{"formula": "yttrium gallium oxide Y4Ga4O11", "sg": "P1", "xc": "r2SCAN+rVV10", "mass density [g/cm^3]": 6.14, "ΔE vs. competing phases [meV/atom]": 132, "cohesive energy (E_coh) [eV per atom]": 6.13}
{"formula": "potassium silver iridium chloride K2AgIrCl6", "sg": "P-3m1", "xc": "r2SCAN+rVV10", "mass density [g/cm^3]": 3.69, "ΔE vs. competing phases [meV/atom]": 31, "cohesive energy (E_coh) [eV per atom]": 3.40}